Simulation summary

NaInSiO4 (I-4) / SevenNet-l3i5+D3(BJ) (machine-learned potential) / ΔH_f -2.13 eV per atom
Mg6TeS5 (Cm) / HSE06+D3(BJ) / ΔH_f -1.43 eV per atom
CdGa2Te4 (cadmium gallium telluride) (R-3m) / HSE06+D3(BJ) / ΔH_f -0.33 eV per atom
BiAlSb2S6 (R3m) / LDA / ΔH_f -0.52 eV per atom
Y2IrNi3 (R-3m) / rSCAN (remark: doubtful: it includes the strain energy of another functional's geometry) / ΔH_f -0.55 eV per atom
Al4NAs2P (P3m1) / SCAN+rVV10 / ΔH_f -0.60 eV per atom
TiPt6Pd (P4/mmm) / LAK (remark: doubtful: it includes the strain energy of another functional's geometry) / ΔH_f -0.49 eV per atom
YScS3 (C2/m) / r2SCAN+D3(BJ) / ΔH_f -2.31 eV per atom
Ba2CrTaO6 (Fm-3m) / PBEsol (remark: not the ground state) / ΔH_f -2.87 eV per atom
BaSiP2O8 (C2/m) / r2SCAN / ΔH_f -2.83 eV per atom
NaBiHf2O6 (R3) / r2SCAN+D3(BJ)-ATM (remark: doubtful: it includes the strain energy of another functional's geometry) / ΔH_f -2.90 eV per atom
HgSnBi2 (I-42d) / r2SCAN / ΔH_f 0.11 eV per atom
Mg3ScGaO6 (R3m) / HSE06 (remark: doubtful: it includes the strain energy of another functional's geometry) / ΔH_f -2.83 eV per atom
CdSc2Ag (P4/mmm) / MS2 / ΔH_f -0.33 eV per atom
Li2CdCl2Br2 (Cmmm) / PBEsol+D3(BJ) / ΔH_f -1.68 eV per atom
TeAsCl (P3m1) / rVV10 / ΔH_f -0.44 eV per atom
Zr2Hf3Ir (R-3m) / rev-vdW-DF2 (remark: doubtful: it includes the strain energy of another functional's geometry) / ΔH_f -0.37 eV per atom
In3Ga3P5As (P3m1) / PET-OMat-S (machine-learned potential) / ΔH_f -0.28 eV per atom
Ga4NP2Sb (Pmm2) / HSE06 / ΔH_f -0.17 eV per atom
RbAg2RhF6 (R-3) / SCAN+rVV10 (remark: doubtful: it includes the strain energy of another functional's geometry) / ΔH_f -1.83 eV per atom
Cs5CuSbAs (R3m) / r2SCAN+D3(BJ)-ATM / ΔH_f -0.48 eV per atom
NaPtO6I (P312) / r2SCAN / ΔH_f -0.78 eV per atom
NaRbSeO4 (I-4) / MS-B86bl / ΔH_f -1.32 eV per atom
SrCaMg4Si2Sn2 (Amm2) / r2SCAN+D3(BJ) (remark: doubtful: it includes the strain energy of another functional's geometry) / ΔH_f -0.40 eV per atom